compound, space group, system, method, remark, result, measured
AcRhH6, R-3m, -, r²SCAN+D3(BJ)-ATM+SOC, -, effective mass of electrons 0.51 m_0, -
InCdF3, Pm-3m, -, vdW-DF-cx, -, harmonic average of the effective mass of holes over crystal directions 1.579 m_0; VRH shear modulus G 23.35 GPa; Hill-averaged Young's modulus 63.62 GPa; elastic modulus C11 139.6 GPa; elastic modulus C12 45.68 GPa, -
SrLi2SiTe4, "I222, no. 23", -, TASK, -, effective mass of electrons 0.35 m_0, -
intermetallic TiOsIrIn, "F-43m, no. 216", -, r²SCAN, -, cell volume per atom 15.7 Å3/atom, -
tetragonal rutile vanadium dioxide, -, "uniaxially strained by +2% along [110], zero transverse strain", PET-OMat-S (machine-learned potential), doubtful: it relaxed to a cell whose proportions differ from the given one's by over 8%, softest optical mode frequency at q = 0 (negative if unstable) 142.8 1/cm, -
intermetallic NbAg2Cu, "P4/mmm, no. 123", using the NbRu2Cu cell parameters, GGA-PBEsol, -, mean density of states in a window of roughly ±0.2 eV centred on EF 1.569 states/eV per atom; mean carrier speed at the Fermi energy 2.075 10⁵ m/s; degree of spin polarisation around EF -7.42 %; highest spin magnetic moment among all atomic sites 0.722 μ_B; direction-averaged Drude plasma frequency 4.642 eV; Drude plasma frequency for light polarized in the basal plane 4.360 eV, -
intermetallic Al2AuZn3, "R-3m, no. 166", using the Mg2AuZn3 cell parameters, DFT-LDA, -, mean density of states in a window of roughly ±0.2 eV centred on EF 0.356 states/eV per atom, -
rhenium iron boride ReFeB2, "Amm2, no. 38", -, DFT-LDA, -, mean density of states in a window of roughly ±0.2 eV centred on EF 0.735 states/eV per atom; mean carrier speed at the Fermi energy 2.849 10⁵ m/s; degree of spin polarisation around EF -41.92 %; highest spin magnetic moment among all atomic sites 1.330 μ_B, -
intermetallic RbCd5, "P6/mmm, no. 191", -, AM05, -, mean density of states in a window of roughly ±0.2 eV centred on EF 0.424 states/eV per atom, -
zirconium monogermanide (ZrGe), "P6_3/mmc, no. 194", -, r²SCAN, -, electrical resistivity at 300 K 25.9 uOhm cm, ZrGe (Pnma): resistivity = 61.8 μΩ cm (298 K)
Ga3AlN3As, "Pm, no. 6", "+2.4% (001) biaxial strain, out-of-plane dimension fixed", GGA-PBEsol, -, mean density of states in a window of roughly ±0.2 eV centred on EF 0.060 states/eV per atom; ΔE vs. the undeformed cell 15.27 meV atom⁻¹; mean in-plane stress σ∥ (positive = tensile) 7.171 GPa, -
intermetallic Ti2CuAg3, "P-6m2, no. 187", under biaxial strain of +0.75% in the (11-20) plane, r²SCAN, -, cell volume per atom 16.1 Å3/atom, -
intermetallic Ru2Al3, "I4/mmm, no. 139", -, HSE, without LO-TO splitting, highest optical phonon frequency at Γ 420 1/cm, -
InGaAl2O6, R3m, -, N12, -, calculated E_gap 2.65 eV, -
cadmium aluminum oxide Cd2Al2O5, "R3m, no. 160", -, GGA-PBEsol, -, softest optical mode frequency at q = 0 (negative if unstable) 48.59 1/cm, -
CdBe2S2Se, Imm2, -, PBEsol+U, -, calculated E_gap 1.62 eV, -